DFT results

| crystal | method | remark | valence band discontinuity ΔE_v (positive if higher in BeTe) [eV] | conduction band discontinuity ΔE_c (positive if higher in BeTe) [eV] |
|---|---|---|---|---|
| F-43m BeTe(100) on I-42d ZnSiAs2(100), fit 4 | HSE06 | not checked against measurements | 0.33 | 1.02 |